Computed values

| formula | symmetry | theory | result |
|---|---|---|---|
| Pt3YZn2 | #191 | r2SCAN meta-GGA | field gradient Vzz (Y) 2.64 ×10²¹ V/m²; field gradient's asymmetry (Y) 0.00; field gradient Vzz (Zn) -6.97 ×10²¹ V/m²; field gradient's asymmetry (Zn) 0.00; quadrupole coupling size (Zn) 20.6 MHz; highest NQR line (Zn) 6.17 MHz |
| GaInMgTe4 | #82 | r²SCAN+rVV10 | bulk over shear modulus 1.84; longitudinal sound speed 3.19 km/s; transverse sound speed 1.79 km/s; mean sound speed 1.99 km/s; Debye temperature 184 K; minimum lattice thermal conductivity 0.36 W/(m K) |
| BiCePd6 | #123 | r2SCAN meta-GGA | interband ε2 (3 eV) 19; interband ε2 (5 eV) 9.1 |
| BaYMg4 | F-43m | r2SCAN meta-GGA | mean Bader charge (Ba) 0.86 e; mean Bader charge (Y) 0.98 e; mean Bader charge (Mg) -0.46 e |
| Au3Ge4La2Rh | #115 | r2SCAN meta-GGA | field gradient Vzz (La) 3.11 ×10²¹ V/m²; field gradient's asymmetry (La) 0.63; quadrupole coupling size (La) 15.5 MHz; highest NQR line (La) 3.18 MHz; field gradient Vzz (Rh) -2.22 ×10²¹ V/m²; field gradient's asymmetry (Rh) 0.00 |
| CaFeSiO4·H2O | #9 | r²SCAN+U | electrons per atom (filled shells, Fe 3d) 6.2; band centre from the valence band top (filled shells, Fe 3d) -3.34 eV; electrons per atom (filled shells, H 1s) 0.4; band centre from the valence band top (filled shells, H 1s) -8.64 eV; electrons per atom (filled shells, Si 3p) 0.9; band centre from the valence band top (filled shells, Si 3p) -5.41 eV |
| CaF6GaRb | #74 | r²SCAN shifted to the HSE06 gap | refractive index at long wavelengths 1.42; electronic permittivity 2.03; refractive index at 589 nm 1.43; birefringence at long wavelengths 0.009; birefringence at 589 nm 0.010; Abbe number 100 |
| Cu4In2MgTi | #123 | r2SCAN meta-GGA | resistivity times mean free path along worst axis 32.5 ×10⁻¹⁶ Ω m² |